We ran PBEsol ΔSCF on r²SCAN+rVV10 geometries on a surface Hf atom (bonded to 6 O, and to C of the adsorbate; 0.7 Å below the adsorbate-free surface's top heavy atom) beside the adsorbed product of the step GaEt3 → GaEt2* + Et* on bare, unpassivated (-111) surface of the monoclinic polymorph of HfO2 (θ = 0.76 nm⁻²) (remark: its lab check passed, but had no case like this; the product may have lower forms; less sure for a transition metal in a compound) and found that its core-level Hf 4f7/2 binding-energy shift (relative to the substrate's own line) is -0.43 eV.